Calculated properties

amorphous ternary oxide containing gallium and zinc in a mole ratio of 5 to 1, Ga atom (bonded to 4 O; 2.64 Å from the defect) at interstitial H (charge -1; as a hydroxyl; nearest metals Ga at 2.4 Å, Ga at 2.6 Å, Zn at 2.7 Å, Ga at 3.0 Å and Ga at 3.2 Å) by LAK on r²SCAN geometries (remark: such values missed their lab check; a learned potential made the glass; metals trap two of the electrons; includes a lasting rearrangement of the glass; the sign means little, as η is near 1) → ⁷¹Ga QCC (C_Q) -13.0 MHz
Nb4N3 (I4/mmm), cadmium impurity atoms dissolved, rich limits from the elemental reference phases or the onset of spontaneous vacancy formation, neglecting secondary compound phases by r²SCAN (remark: this method missed its lab check) → equilibrium activation energy for diffusion by the Nb vacancy mechanism, relative to its most stable site (Nb-rich limit) 5.01 eV, activation energy for Nb-vacancy-mediated diffusion at equilibrium under N-rich conditions, referenced to the most stable site 3.38 eV
O interstitial near the amorphous Al2O3/bixbyite In2O3(001) interface, 7.5 Å into the bixbyite In2O3 from interface 1, bonded to 1 In + 2 O at charge +2, bonded to 4 In at charge -2 by HSE06 (remark: one site in one model; the defect moves or rebonds away from this site; its depth differs with its charge; this method missed its lab check) → effective electron correlation energy, U_eff, of the defect in charge state 0 1.76 eV, effective electron correlation energy, U_eff, of the defect in charge state -1 -0.91 eV
Si(001)-(2×1):H surface (termination intact outside the sites involved), gain peak (mostly the O-H stretch of OH bonded to Si) in the infrared difference spectrum (after less before, reacting groups only, field normal to the surface, 20 cm-1 line width) of the step H2O(g) → OH* + H* (at the two atoms of one dimer (bare Si and bare Ge)), A_cell = 2.4 nm² by r²SCAN+rVV10 (remark: the product may have lower forms) → harmonic vibrational frequency 3813 cm⁻¹
amorphous InGaZnO4 with an amorphous Al2O3 overlayer, O vacancy (charge +2; 3.9 Å into the amorphous InGaZnO4 from the interface; nearest its centre are O at 1.7 Å, Ga at 1.8 Å and O at 1.8 Å) in a stack by PBEsol on HSE06 geometries (remark: atoms' shifts narrowly missed their lab check; one small model of the interface; includes a wider rearrangement of the stack; an unsure alignment) → initial-state O 1s BE with the defect minus that without it, for one atom 2.5 Å from the defect center 0.28 eV, initial-state Ga 2p BE with the defect minus that without it, for one atom 2.7 Å from the defect center 0.38 eV, initial-state O 1s BE shift due to the defect for the atom with the lower of 2 distinct values 3.0 Å from its center -0.29 eV, defect-induced O 1s core-level binding energy shift (initial-state approximation, single atom at 3.0 Å from the defect centre, higher-valued of 2 groups there) 0.23 eV, initial-state In 3d BE with the defect minus that without it, for one atom 3.1 Å from the defect center -0.23 eV, initial-state O 1s BE shift due to the defect for the atom with the lower of 2 distinct values 3.2 Å from its center 0.00 eV
HN(CH3)2 adsorbed on Al-terminated D023-ZrAl3(110) by detailed balance with unit sticking on r²SCAN+rVV10//rev-vdW-DF2 (remark: the same calculation in rev-vdW-DF2 missed its lab check on binding energies) → log10 of the desorption rate constant in s⁻¹ at 200 °C 3.3, log10 of the desorption rate constant in s⁻¹ at 300 °C 5.6, log10 of the desorption rate constant in s⁻¹ at 400 °C 7.2
diffusion of the pair of substitutional Ti and a vacancy on Ni sites along the Σ3 (111)[1-10] symmetric tilt grain boundary in CsCl-type NiAl by RPBE (remark: not checked against measurements; the defect's lowest form includes an antisite, and might come apart; a path might leave an antisite behind; a lower path may exist) → migration barrier along [1-10] 2.16 eV, migration barrier along [11-2] 2.16 eV, excess migration barrier over bulk for the easiest direction -0.31 eV, migration barrier in the easiest direction minus the bulk's, plus the segregation energy -1.36 eV
cation-codoped polar orthorhombic ZrO2 containing Y (6.25% of cation sites) and Mo (3.12% of cation sites), no applied stress, one quasirandom Zr29Y2MoO64 supercell, single-domain homogeneous reversal, Pbcm-mediated, O crossing from one side of the cation planes to the other by PBEsol (remark: the same calculation in r2SCAN+rVV10 missed its lab check; real films switch at far lower fields) → Ec,int from the path's maximum slope, forward direction 14.6 MV/cm, intrinsic coercive field for backward switching, from the steepest slope of the energy path 14.5 MV/cm
gas-phase dissociative electron attachment e⁻ + InMe2(nBu) → InMe(nBu)⁻ + CH3 by CCSD(T)//ωB97X-D3(BJ) (remark: not checked against measurements) → 0 K thermochemical limit for the reaction 1.36 eV
amorphous ternary oxide containing gallium and zinc in a mole ratio of 2 to 1, O atom (bonded to 3 Ga at 1.79 to 2.08 Å), defect-free, melt-quenched sample 4 by r²SCAN (remark: such values missed their lab check; a learned potential made the glass) → C_Q (e²qQ/h) of ¹⁷O 4.65 MHz, electric field gradient asymmetry parameter 0.66
La interstitial in a-Al3O3N, in charge state +1, EF = (E_VBM + E_CBM)/2, averaged over the most favourable site per cell by r²SCAN (remark: not checked against measurements; a learned potential made the glass) → E_sol vs. bulk La -0.64 eV, dissolution energy with respect to a free La atom -4.57 eV
initially bare Ir(100), after adsorbing 20.4 Cl per nm², reaction HCl(g) → Cl(surface) + 1/2 H2(g), 1.18 nm² cell by r²SCAN+rVV10 (remark: this method missed its lab check; a rebuilt layer, which a real surface needn't reach; r2SCAN+rVV10's magnetism here may be an artefact) → mean ΔE_rxn from zero up to this coverage -0.26 eV